Crystal  Symmetry  System  Theory  Result
WMoS₄  P3̄m1  +1% equibiaxial strain in (0001), other strain components zero  r2SCAN+D3(BJ)+SOC  E_strained − E_unstrained 3.356 meV per atom; avg. in-plane stress (+ = tension) 2.938 GPa
Hf₂Si₂SeS  P4mm  under uniaxial strain of +1.5% in the [001] direction, other dimensions fixed  rev-vdW-DF2  E_strained − E_unstrained 1.594 meV per atom; uniaxial stress (tension positive) 1.964 GPa
CdZnSeS  Pmm2  biaxially strained by -3% in the (001) plane  PBE+D4  E_strained − E_unstrained 8.381 meV per atom; avg. in-plane stress (+ = tension) -1.919 GPa
InGaS2  P-6m2  +3% uniaxial strain along [0001], other dimensions held  SevenNet-l3i5+D3(BJ) (machine-learned potential)  E_strained − E_unstrained 2.702 meV per atom; uniaxial stress (tension positive) 1.024 GPa
MgZn₃O₄  P3m1  biaxially strained by +2% in the (0001) plane  rigid-ion Morse (force field)  E_strained − E_unstrained 4.270 meV per atom; avg. in-plane stress (+ = tension) 2.647 GPa
W₂MoO₉  Cmmm  under uniaxial strain of +1.6% in the [001] direction, other dimensions fixed  PET-MAD-S 1.6 (machine-learned potential)  E_strained − E_unstrained 5.783 meV per atom; uniaxial stress (tension positive) 7.658 GPa
Mo2SSe2Te  Cm  +2.4% uniaxial strain along [001]  PET-OMAD-S+D3(BJ) (machine-learned potential)  E_strained − E_unstrained 5.353 meV per atom; uniaxial stress (tension positive) 3.842 GPa
Sr₂ZrSnO₆  C2/m  biaxially strained by -0.75% in the (001) plane  rigid-ion Morse (force field)  E_strained − E_unstrained 1.342 meV per atom; avg. in-plane stress (+ = tension) -2.101 GPa
IrMoO₅  Amm2  biaxially strained by +1.2% in the (001) plane  MACE-MPA-0 (machine-learned potential)  E_strained − E_unstrained 4.834 meV per atom; avg. in-plane stress (+ = tension) 4.611 GPa
BiMn2VO7  Cm  -2% biaxial strain in the (001) plane  MACE-MPA-0 (machine-learned potential)  E_strained − E_unstrained 6.271 meV per atom; avg. in-plane stress (+ = tension) -4.031 GPa
21R-silicon carbide  -  -0.75% [0001] uniaxial strain  EDIP (force field)  E_strained − E_unstrained 0.745 meV per atom; uniaxial stress (tension positive) -3.076 GPa
MoTaAs₃  C2/m  under uniaxial strain of +1% in the [100] direction, other dimensions fixed  PET-MAD-S 1.6 (machine-learned potential)  E_strained − E_unstrained 0.964 meV per atom; uniaxial stress (tension positive) 1.636 GPa
zinc-blende InP  F-43m  +1% biaxial strain in the (001) plane, other dimensions held  GFN1-xTB (tight binding)  E_strained − E_unstrained 2.381 meV per atom; avg. in-plane stress (+ = tension) 1.394 GPa
HfTaTiVSi₈  Cm  under uniaxial strain of +2% in the [010] direction, other dimensions fixed  MACE-MPA-0 (machine-learned potential)  E_strained − E_unstrained 4.795 meV per atom; uniaxial stress (tension positive) 5.111 GPa
CdNiTiTe₄  -  sheet, isotropic in-plane strain of +1.5%  PET-OMat-S (machine-learned potential)  E_strained − E_unstrained 2.182 meV per atom; avg. in-plane σ_2D (tension > 0) 1.253 N/m
HfSnO₄  P2/c  biaxially strained by -1.2% in the (010) plane  DFT (PBE)  E_strained − E_unstrained 2.382 meV per atom; avg. in-plane stress (+ = tension) -2.090 GPa
Sr₂TiSnO₆  I4/m  under uniaxial strain of +3% in the [110] direction, other dimensions fixed  vdW-DF-C09  E_strained − E_unstrained 9.881 meV per atom; uniaxial stress (tension positive) 8.024 GPa
MnP-type platinum monogermanide  -  biaxially strained by -0.8% in the (001) plane  MACE-MPA-0 (machine-learned potential)  E_strained − E_unstrained 1.296 meV per atom; avg. in-plane stress (+ = tension) -1.574 GPa
3R-molybdenum diselenide  R3m  biaxially strained by +1% in the (0001) plane  DFT-LDA  E_strained − E_unstrained 2.694 meV per atom; avg. in-plane stress (+ = tension) 2.177 GPa
W₃S₅Se  -  sheet, uniaxial strain ε_xx = +0.75%, x ∥ shortest lattice vector  Stillinger-Weber (force field)  E_strained − E_unstrained 0.610 meV per atom; in-plane uniaxial stress (+ tensile, − compressive) 0.903 N/m
MoReS2Te2  -  sheet, +1.2% uniaxial strain along a shortest lattice vector  PET-OMAD-S (machine-learned potential)  E_strained − E_unstrained 1.108 meV per atom; in-plane uniaxial stress (+ tensile, − compressive) 0.971 N/m
MgZn₄O₅  I4̄m2  biaxially strained by -3% in the (100) plane  SevenNet-0 (machine-learned potential)  E_strained − E_unstrained 13.84 meV per atom; avg. in-plane stress (+ = tension) -5.891 GPa
InGaN₂  P3m1  +2.4% [11̄00] uniaxial strain  DFT (PBE)  E_strained − E_unstrained 4.480 meV per atom; uniaxial stress (tension positive) 4.417 GPa
CaAgZn  C2/m  +1.5% biaxial strain in the (001) plane  PET-OMAD-S (machine-learned potential)  E_strained − E_unstrained 2.494 meV per atom; avg. in-plane stress (+ = tension) 1.243 GPa
Pb₂HfNbO₆  P4/mmm  +1.5% equibiaxial strain in (001), other strain components zero  PET-MAD-S 1.6 (machine-learned potential)  E_strained − E_unstrained 7.880 meV per atom; avg. in-plane stress (+ = tension) 5.900 GPa
wurtzite aluminum antimonide  -  biaxially strained by -1.2% in the (0001) plane  DFT (PBE)  E_strained − E_unstrained 3.228 meV per atom; avg. in-plane stress (+ = tension) -1.423 GPa
Cu₆AlGe  Pmm2  biaxially strained by +2% in the (100) plane  SevenNet-l3i5 (machine-learned potential)  E_strained − E_unstrained 4.782 meV per atom; avg. in-plane stress (+ = tension) 2.977 GPa
LiZnPS₄ (lithium zinc thiophosphate)  I4̄  biaxially strained by -4.5% in the (001) plane  SevenNet-l3i5 (machine-learned potential)  E_strained − E_unstrained 8.069 meV per atom; avg. in-plane stress (+ = tension) -1.287 GPa
GaAl₇As₈  P4̄m2  +3% equibiaxial strain in (001), other strain components zero  GFN1-xTB (tight binding)  E_strained − E_unstrained 16.25 meV per atom; avg. in-plane stress (+ = tension) 3.671 GPa
NiCu7  C2/m  -1.2% biaxial strain in the (001) plane  EAM (force field)  E_strained − E_unstrained 3.132 meV per atom; avg. in-plane stress (+ = tension) -3.687 GPa
CdZn₅O₆  Cm  -1% [100] uniaxial strain  PET-OMAD-S (machine-learned potential)  E_strained − E_unstrained 0.401 meV per atom; uniaxial stress (tension positive) -0.982 GPa
Li8SiGeO8  Amm2  +0.5% uniaxial strain along [010]  PET-MAD-S 1.6 (machine-learned potential)  E_strained − E_unstrained 0.109 meV per atom; uniaxial stress (tension positive) 0.764 GPa